crystal & space group & case & method & remark & result \\
\hline
amorphous SiO$_2$ surface with an OH density of 4.1 nm⁻² & - & methoxo(methyl)bis(methylcyclopentadienyl)hafnium adsorbed on a full inhibitor layer of butylphosphonic acid (bound by BuPO3H2 + OH* → PC4H10O3* + H2O; 3.4 per nm²), at a gas pressure of 10 Pa, in a 1.45 nm² simulation cell & transition-state theory on rev-vdW-DF2//r2SCAN+rVV10 & not checked against measurements; one patch of a glass that a learned potential made; the slab has a lower form; with estimated vibrations & log10 of the equilibrium fractional coverage by the intact molecule, ignoring reactions (250 °C) -7.7 \\
YAl$_3$N$_4$ & #8 & Ru substituting for Al (Ru$_\text{Al}$), ordered compound, not a random alloy, Wyckoff site 2a, 4 × N at d$_{avg}$ = 1.95 Å & DFT-r2SCAN & the spin is unsure & unpaired electrons (charge +3) 2; unpaired electrons (charge +2) 1; unpaired electrons (charge +1) 0.0; unpaired electrons (charge 0) 1; unpaired electrons (charge -1) 2; local moment on the Ru atom (charge +3, in its PAW sphere) 1.05 μB \\
melt-quenched amorphous InGaZnO$_4$ (quench rate 270 K/ps) & - & O atom (bonded to 1 In, 1 Ga and 2 Zn at 1.89 to 2.17 Å), defect-free, melt-quenched sample 1 & LAK on r2SCAN geometries & such values missed their lab check; a learned potential made the glass & quadrupole coupling C_Q of ¹⁷O -2.16 MHz \\
monoclinic hafnium(IV) oxide & - & H–Ti defect pair (H$_\text{i}$–Ti$_\text{Hf}$), charge +1, C1 symmetry, local vibrational mode: the 2nd highest of 2, a bend or wag of H across its bond to O & PBEsol at r2SCAN's lattice & - & harmonic wavenumber 931 cm-1 \\
amorphous Ga-Zn mixed oxide with a molar Ga-to-Zn ratio of 1:1 & - & Ga atom (with a share of the trapped electrons; neighbours O at 1.80, 1.88 and 1.90 Å; nearest metal Zn at 2.56 Å; 1.65 Å from the defect) at an O vacancy (charge 0; the missing O was bonded to 1 Ga and 3 Zn; nearest metals Zn at 1.5 Å, Ga at 1.7 Å, Zn at 1.8 Å, Zn at 2.5 Å and Ga at 3.3 Å) & DFT-r2SCAN & a learned potential made the glass & gain of s electrons in the atom's sphere (relative to the same atom without the defect) 0.05 \\
Σ5 (310)[001] symmetric tilt coincidence-site-lattice boundary in CsCl-type IrAl with Cu occupying the Al site & - & most compressed Al substitutional site, solute coverage 1/0.85 nm⁻² & DFT-r2SCAN & not checked against measurements & segregation energy from a substitutional site in bulk IrAl (negative if bound) 0.93 eV \\
otherwise H-covered Si0.75Ge0.25(001)-2×1, strained to the lattice of Si (−1.0%) & - & reaction Ge2H6(g) → GeH3* + GeH3* (dissociative adsorption) at the two atoms of one dimer (bare Ge and bare Ge), 2.36 nm² cell & r2SCAN+rVV10 & one random arrangement of the alloy & Ge-Ge distance at the transition state (a bond that the reaction forms, shorter of two) 2.70 Å; Ge-Ge distance at the transition state (a bond that the reaction forms, longer of two) 3.03 Å; Ge-Ge distance at the transition state (a bond that the reaction breaks) 2.60 Å; lower bound on the transition state's imaginary frequency 188 cm-1 \\
CH4 adsorbed on Ru(0001) & - & - & rev-vdW-DF2 & this method missed its lab check & adsorption energy (negative if bound) -0.13 eV \\
H-capped silicon (100)-(2×1) surface, one H on each atom of the dimers & - & reaction BuPO3H2 → O2P(OH)Bu* + H* (by O-H scission, opening one of the surface's Si-Si bonds; BuPO3H2 = butylphosphonic acid), in-plane cell area 1.18 nm² & optB88-vdW//r2SCAN+rVV10 & r2SCAN+rVV10 missed its lab check on barriers; a lower path may exist & activation barrier (from the adsorbed state) 1.10 eV; transition-state energy (relative to the separated reactants) 0.27 eV \\
C & Fd-3m & Gd on C's site, charge -1 & DFT-r2SCAN & - & displacement of Gd from the lattice site 0.00 Å \\
W(110) (clean surface) & - & surface W atom (bonded to H and 10 W, and to As of the adsorbate; level with the adsorbate-free surface's top heavy atom; one of 3 alike) beside reacted AsH3 (split into As (on W) and 3 × H (on W)), θ = 0.88 nm⁻² & r2SCAN+rVV10 & other products may be lower & bond length W-H 2.02 Å; shortest bond length W-W 2.69 Å; longest bond length W-W 3.29 Å; bond length W-As (to the adsorbate) 2.51 Å \\
SiF$_4$ adsorbed on a β-Si$_3$N$_4$(0001) surface terminated with 6.0 NH$_2$ nm⁻² and 6.0 NH nm⁻² & - & coverage 0.67 × 10¹⁴ cm⁻², molecular state & HSE06-D3//r2SCAN+rVV10 & not checked against measurements & adsorption energy (negative if bound) -0.77 eV \\
gaseous ReO(NMe2) & - & name: (dimethylamido)oxorhenium & ωB97M-V//ωB97X-D3(BJ) & - & Re 5d share of the extra electron's orbital in the relaxed anion 95 %; root-mean-square radius of the extra electron's orbital in the relaxed anion 1.3 Å \\
reaction Ir(MeCp)(cod)* → Ir(cyclo[CCH2CH2CHCHCH2CH2CH])(MeCp)* + H* on Ir(211) & - & cod: 1,5-cyclooctadiene & harmonic transition-state theory on r2SCAN+rVV10//rev-vdW-DF2 & the same calculation in rev-vdW-DF2 missed its lab check on barriers & log10 of the forward rate constant in s⁻¹ (200 °C) 11.2; log10 of the forward rate constant in s⁻¹ (300 °C) 11.5; log10 of the forward rate constant in s⁻¹ (400 °C) 11.8; log10 of the backward rate constant in s⁻¹ (300 °C, per site at unit coverages) -4.8; log10 of the reaction probability per collision from the gas (300 °C) 0.0 \\
4H-carborundum & - & Gd substituting for Si (Gd$_\text{Si}$), -1 charged defect on a quasi-cubic Si site of the 4H lattice & DFT-HSE06 & from a small supercell, whose images affect the defect strongly & on-site force constant of Gd (softest direction) 21.3 eV/Å²; on-site force constant of Gd (intermediate direction) 23.6 eV/Å²; on-site force constant of Gd (stiffest direction) 23.6 eV/Å² \\
freestanding ZrO$_2$ membrane with (011) faces and 8 cation layers, derived from the polar oIII polymorph (Pca2_1) & - & P ∥ c, 1×2 cell, 1 O²⁻ moved (P− face → P+ face) per 76 Å² & r2SCAN+rVV10 & not checked against measurements; the k-mesh can miss a band edge & electron affinity (from the bulk band edge, polarization's positive face) 1.90 eV; electron affinity (from the bulk band edge, polarization's negative face) 2.12 eV \\